K6AsBi [P-6m2], (11-20) facet, 11.9 Å thick
functional: r²SCAN
mean NN distance: 3.390 Å
extent of the slab's atomic coordinates along the surface normal: 10.22 Å
min. internuclear distance: 3.230 Å

Zr2V3Ru [P63/mmc], (10-10) facet, 13.6 Å thick
functional: r²SCAN
mean NN distance: 2.652 Å
extent of the slab's atomic coordinates along the surface normal: 12.03 Å
min. internuclear distance: 2.446 Å

Mg4In3 [P63/m], (0001) surface, 7.9 Å film
functional: r²SCAN
mean NN distance: 3.058 Å
extent of the slab's atomic coordinates along the surface normal: 5.380 Å
min. internuclear distance: 3.024 Å

Si2Te3 [P-31m], two-dimensional crystal, 3-layer
functional: r2SCAN+rVV10
mean NN distance: 2.533 Å
vertical distance between the top and bottom atoms: 17.79 Å
average interlayer spacing: 7.078 Å

tetragonal Fe2B [I4/mcm], (101) facet, 6.4 Å thick
functional: PBEsol
mean NN distance: 2.056 Å
extent of the slab's atomic coordinates along the surface normal: 5.246 Å
min. internuclear distance: 1.968 Å

Mg3Zn2Sn [P4/mmm], (110) surface, 11.7 Å film
functional: r²SCAN
mean NN distance: 2.876 Å
extent of the slab's atomic coordinates along the surface normal: 9.670 Å
min. internuclear distance: 2.792 Å

Ti2GaC [R3m], (11-20) facet, 9.1 Å thick
functional: r²SCAN
mean NN distance: 2.202 Å
extent of the slab's atomic coordinates along the surface normal: 7.564 Å
min. internuclear distance: 1.995 Å

Ga2AsSb [Pmn21], (100) surface, 10.4 Å film
functional: HSE06
mean NN distance: 2.500 Å
extent of the slab's atomic coordinates along the surface normal: 9.137 Å
min. internuclear distance: 2.425 Å